Computed values

CuGe in P63/mmc by PET-OMAD-S (machine-learned potential) → volume 15.0 Å³ per atom
lithium (Li), (0001)-oriented film, around 15 angstroms thick, outermost lithium swapped out for silver by HSE12 → density of states within about 0.2 eV of the Fermi level 0.286 states/eV per atom
monoclinic CoPt3Cu8Al2 in Pm by PBEsol+DMFT → largest lasting moment of a d shell in the paramagnet 1.324 μB, largest instantaneous moment of a d shell 1.745 μB, mass enhancement of the quasiparticles 2.282
MgInBi in Pnma, neutral In-on-Bi antisite, 24-atom cell, from the pure elements by r²SCAN → formation energy 0.51 eV